DFT results

We ran r²SCAN on Sr2Pt4Al3 (space group Cmce) and found that its electric field gradient Vzz at Sr is 1.40 ×10²¹ V/m², its η of the EFG at Sr is 0.51, its magnitude of CQ(Sr) is 10.3 MHz and its position of the highest-frequency peak in the strontium NQR spectrum is 1.68 MHz.

We ran r²SCAN on cubic Ca12Zn6Sn (space group Im-3) and found that its 3d-projected electron count per Zn site in the occupied bands is 10, its occupied Zn 3d band centre relative to EF is -7.39 eV, its 5s-projected electron count per Sn site in the occupied bands is 1.8, its occupied Sn 5s band centre relative to EF is -7.08 eV, its 5p-projected electron count per Sn site in the occupied bands is 4.5 and its occupied Sn 5p band centre relative to EF is -1.72 eV.